With PET-MAD-S 1.6 (machine-learned potential), we obtain for GeSi5C2 [R3m] a frequency of the lowest Γ-point optical mode (negative values denote imaginary frequencies) of 84.91 cm^-1.
Calculations on CsHS₃ [P2₁] with PET-OMat-S (machine-learned potential) yield a frequency of the lowest Γ-point optical mode (negative values denote imaginary frequencies) of 18.05 cm^-1.
With SG4, we obtain for K₃H₂F [Immm] (under 4.5 GPa pressure) a frequency of the lowest Γ-point optical mode (negative values denote imaginary frequencies) of 109.3 cm^-1, an orientationally averaged electronic relative permittivity εr,∞ of 2.616 and a long-wavelength index of refraction (isotropic average) of 1.617.
Calculations on Ti₂Li [I4/mmm] with r²SCAN yield a frequency of the lowest Γ-point optical mode (negative values denote imaginary frequencies) of 143.3 cm^-1.
With vdW-DF-cx, we obtain for 2H-MoTe2 [P63/mmc] (+2.4% shear strain between [11-20] and [0001]) a frequency of the lowest Γ-point optical mode (negative values denote imaginary frequencies) of 31.02 cm^-1.
Calculations on FrKBr₂ [R-3m] with AM05 yield a frequency of the lowest Γ-point optical mode (negative values denote imaginary frequencies) of 46.44 cm^-1.
Calculations on ordered Al₀.₅In₀.₅P₀.₂₅As₀.₂₅Sb₀.₅ [Cm] with PBEsol yield a frequency of the lowest Γ-point optical mode (negative values denote imaginary frequencies) of 34.36 cm^-1.
With PBEsol, we obtain for Li₂LaScTe₄ [P2/m] (in the unit cell of Li₂LaYTe₄) a frequency of the lowest Γ-point optical mode (negative values denote imaginary frequencies) of 42.92 cm^-1.